When a C atom (bonded to H and 2 C, and to N of the surface) of intact adsorbed Ru(EtCp)2 on clean (0001) surface of β-Si3N4 (coverage 0.67 per nm²) is calculated with r2SCAN on r2SCAN+rVV10 geometries (remark: the surface is metastable, as it has a lower form; partly dissociated, with a bond stretched by over 18%), the Bader charge of C (ground state) is 0.39 e, the Bader charge of C (with the core hole, counting its charge) is -0.65 e and the adsorbate's gain of Bader electrons with the core hole (which overstates the charge transfer) is 0.67.
When a Ga atom (bonded to 4 O; 3.97 Å from the defect) at an O vacancy (charge 0; the missing O was bonded to 2 In and 2 Ga; nearest metals Ga at 1.0 Å, Ga at 2.2 Å, In at 2.2 Å, In at 2.8 Å and Ga at 3.2 Å) in non-crystalline In-Ga oxide of metal composition In:Ga = 1:5 is calculated with HSE06 on r2SCAN geometries (remark: such values missed their lab check; a learned potential made the glass), the quadrupole coupling C_Q of ⁷¹Ga is 23.5 MHz.
When the ligand transfer F* + SiCl4 → Cl* + SiFCl3, which hands Cl to a top Al atom (originally bonded to 5 F) on α-AlF3(11-20) (1.39 nm² cell) is calculated with rev-vdW-DF2//r2SCAN+rVV10 (remark: r2SCAN+rVV10 missed its lab check on barriers; a more strongly bound state lies off this path), the overall barrier (largest rise from any state to a later one, desorption included) is 0.39 eV.
We ran DD-PBE0 on O interstitial in 1:1:2 (In:Ga:Zn) amorphous In-Ga-Zn oxide (at a site where it rests at charge 0 as a peroxide ion, with O bonded to Ga at 1.97 Å, Ga at 2.05 Å, and O bonded to Ga at 1.92 Å, Zn at 1.95 Å, Fermi level at the conduction band minimum, against ½O2) (remark: a learned potential made the glass; not checked against measurements, and a related check on crystals missed; one site in one model; includes a lasting rearrangement of the glass) and found that its formation energy (charge -2) is -1.85 eV.
When one Cl2 molecule in amorphous GeSe2 (at one cell's lowest site, centred 3.25 Å from the nearest atom of the undisturbed glass, closest contact Cl to Se 2.69 Å) is calculated with r2SCAN+rVV10 (remark: not checked against measurements; a learned potential made the glass; for the intact gas, which may also react with the glass; the gas is partly an ion, which semilocal DFT favours), the solution energy (from the free gas, negative if bound) is -0.70 eV and the zero-point correction to the solution energy is 0.02 eV.
We ran r2SCAN+rVV10 on the reaction WF6 → WF5* + F* (dissociative adsorption) on bare Re(0001) facet (1.05 nm² cell) (remark: the saddle covers only a later part of the step) and found that its zero-point correction to the activation barrier (from the start of the path) is -0.01 eV and its zero-point correction to the transition-state energy (relative to the separated reactants) is -0.01 eV.
When Mo3Si (Pm-3n) (Cr3Si-type structure, in shear on (001) along [010], other stresses relaxed) is calculated with DFT (r2SCAN) (remark: past the first instability in r2SCAN), the lowest phonon frequency (over a small supercell's wavevectors without the translations, negative if imaginary, at 31.5% shear strain) is -1.42 THz.
When the helium interstitial in TaC (tantalum carbide) (Fm-3m, no. 225) (under 1 bar of He, if no compound forms) is calculated with r2SCAN+rVV10 on rescaled r2SCAN geometries (remark: not checked against measurements), the log10 of the solubility in He atoms per host atom (100 °C) is -87.5, the log10 of the solubility in He atoms per host atom (400 °C) is -51.4 and the log10 of the solubility in He atoms per host atom (800 °C) is -34.7.
When Ga on Y's site in YAG (Y3Al5O12) (Ia-3d) is calculated with hybrid DFT (HSE06) (remark: a charge may not be stable; the carriers may be the host's own; a further charge may be stable), the highest stable charge is 2 e.
When the elementary step SiH4* → SiH3* + H* on the Si termination of NbSi2(10-12) at 16.9 nm⁻² Nb precoverage (1.53 nm² cell) is calculated with harmonic transition-state theory on rev-vdW-DF2 (remark: this method missed its lab check on clean surfaces' barriers; the surface itself rearranges; the layer rearranges into a lower form than its reference; an adsorbed state may be short-lived; counts from the reactant's rearranged layer; the layer is metastable), the log10 of the backward rate constant in s⁻¹ (300 °C, per site at unit coverages) is 6.7.
We ran r2SCAN on HSE06 geometries on a pair made of antisite silicon on the hafnium sublattice and the hydrogen interstitial in hafnon (hafnium silicate) (charge +2, spin 1/2, about C1 symmetry, nucleus: Si with 4 O at 1.58 to 1.67 Å, 1.67 Å from the atom with the most spin) (remark: the isotropic part lacks core polarization) and found that its isotropic ²⁹Si hyperfine coupling a is 27.4 MHz and its axial ²⁹Si hyperfine coupling b (A∥ = a + 2b) is -0.47 MHz.
We ran r2SCAN+rVV10 on the band of the Si-O stretch of OH bonded to Hf and Si (one mode per cell) at the reacting site after the step O-HfCl2(OH)* + H2O → O-HfCl(OH)2* + HCl (earlier: HfCl4 binds at O-H and loses Cl as HCl, then H2O replaces the grafted group's Cl with OH, releasing HCl) on OH-terminated α-cristobalite SiO2(101) with 4.9 single Si-OH groups per nm² (1.6 nm² cell) (remark: the product may have lower forms) and found that its mean length of the stretching bonds is 1.671 Å, its Cartesian force constant between the bond's two atoms (along the bond) is 19.6 eV/Å² and its share of the named motion in the band is 76 %.
We ran r2SCAN on HSE06 geometries on In on Ga's site next to a vacancy of Ga in wurtzite GaN (P63mc) (charge 0, spin 3/2, about Cs symmetry, nucleus: Ga with 4 N at 1.92 to 1.95 Å, 3.88 Å from the atom with the most spin, mean of 2 alike) and found that its quadrupole coupling eQVzz/h of ⁶⁹Ga is 9.49 MHz and its net spin on the atom (in its Voronoi cell) is -0.006 electrons.
When one impact of a neutral 25 eV He atom on clean (100)-oriented tungsten surface (incident along the normal, on a line that passes 1.45 Å from W at the top and 1.70 Å from W at the top, slab at 0 K, depths below the host's highest atom, negative above it) is calculated with r2SCAN molecular dynamics (remark: one trajectory, not a mean), the distance from the projectile to its nearest atom (at 13.1 fs) is 1.09 Å, the distance from the projectile to its nearest atom (at 31.6 fs) is 1.39 Å, the distance from the projectile to its nearest atom (at 49.7 fs) is 1.55 Å, the distance from the projectile to its nearest atom (at 67.6 fs) is 1.68 Å and the distance from the projectile to its nearest atom (at 82.5 fs) is 3.82 Å.
When the reaction ScCp2Cl* → ScCp2* + Cl* on Al/Sc-terminated Al3Sc(111) precovered with 10.3 H per nm² (2.03 nm² cell) is calculated with RPBE//rev-vdW-DF2, the energy of the transition state less that on the clean surface, both relative to the gas is 0.59 eV.
We ran DFT (r2SCAN) on an O atom (bonded to 1 In and 2 Ga; 3.82 Å from the defect) at interstitial H (charge -1; as a hydroxyl; nearest metals Zn at 2.4 Å, Ga at 2.4 Å, Ga at 2.5 Å, Ga at 2.7 Å and In at 2.9 Å) in a-InGaZnO (In:Ga:Zn = 3:2:1) (remark: not checked against measurements; a learned potential made the glass; metals trap two of the electrons, and in HSE06 such forms are almost never as stable as charge +1; includes a lasting rearrangement of the glass; without the cell's charged background, about 0.2 eV higher per unit of positive charge; with the core hole its sign may differ) and found that its initial-state O 1s binding-energy shift (relative to its element's mean in the defect-free film) is -0.24 eV and its initial-state O 1s binding-energy shift (relative to the same atom without the defect) is -0.06 eV.